* Cs4I3Br (space group Im-3m): GGA-PBE bulk modulus 10 GPa
* Al12Sb3PAs8 (space group Cm): PET-MAD-S 1.6 (machine-learned potential) bulk modulus 63 GPa
* Sb3AlGa2P2As4 (space group Cm): MACE-MPA-0 (machine-learned potential) bulk modulus 51 GPa
* Al4Sb3As (space group P-43m): GGA-PBE bulk modulus 52 GPa
* Si2SnGe (space group P-4m2): PET-OMat-S (machine-learned potential) bulk modulus 62 GPa
* NbMoN2 (space group P3m1): GGA-PBE bulk modulus 327 GPa
* AgBi2S3Br (space group P21/m): GGA-PBEsol bulk modulus 57 GPa
* Cd3F2Br2Cl2 (space group Fmmm): SevenNet-0 (machine-learned potential) bulk modulus 28 GPa
* GaAl2B2N5 (space group Cm): GGA-PBEsol bulk modulus 248 GPa
* Al6P2As3Sb (space group Cm): PET-MAD-S 1.6 (machine-learned potential) bulk modulus 68 GPa
* Al2PSb (space group Pmm2): PET-OMat-S (machine-learned potential) bulk modulus 61 GPa
* Ir2PdNiSiGe3 (space group Pm): MACE-MPA-0 (machine-learned potential) bulk modulus 152 GPa
* SnSi2Ge3 (space group P3m1): PET-OMAD-S (machine-learned potential) bulk modulus 64 GPa
* ZrWC2 (space group P-6m2): GGA-PBEsol bulk modulus 309 GPa
* Al2InB3N6 (space group P31m): PET-MAD-S 1.6 (machine-learned potential) bulk modulus 236 GPa
* ScInAl2N4 (space group R-3m): GGA-PBE bulk modulus 209 GPa
* Mo3InTe3 (space group P63/m): GGA-PBEsol bulk modulus 43 GPa
* Zn2SiGeP4 (space group I-4): DFT-LDA bulk modulus 94 GPa
* Sn7Ge (space group P-43m): GFN1-xTB (tight binding) bulk modulus 61 GPa
* Zn5S3Te2 (space group C2): SevenNet-0 (machine-learned potential) bulk modulus 57 GPa
* Mg3ZnCd2S3Se3 (space group P31m): r2SCAN+D3(BJ)-ATM bulk modulus 59 GPa
* S (space group Pm-3m): AM05 bulk modulus 93 GPa [experiment: S (orthorhombic, Fddd): bulk modulus = 7.7 GPa]
* NbWO4 (space group Cmmm): GGA-PBEsol bulk modulus 279 GPa
* IrPd2NiGe2 (space group P21/m): SevenNet-0 (machine-learned potential) bulk modulus 143 GPa
* NaLiCu2O4 (space group P-1): GGA-PBE bulk modulus 69 GPa
* Pt4SeS7 (space group P3m1): PBE+D3(BJ) (remark: doubtful: it relaxed to a cell whose proportions differ from the given one's by over 8%) bulk modulus 62 GPa
* HfZr3N4 (space group Pm-3m): GGA-PBEsol bulk modulus 276 GPa
* Ni2InSb (space group Pmn21): MACE-MPA-0 (machine-learned potential) bulk modulus 93 GPa
* Zn6Se2STe3 (space group P31m): WC bulk modulus 66 GPa
* LiCo3Fe3SiGe3 (space group R3m): PET-OMat-S (machine-learned potential) bulk modulus 148 GPa
* Mg2InAl3O8 (space group Cm): MACE-MPA-0 (machine-learned potential) bulk modulus 168 GPa
* Ba4H3FCl4 (space group I-42m): PET-MAD-S 1.6 (machine-learned potential) bulk modulus 37 GPa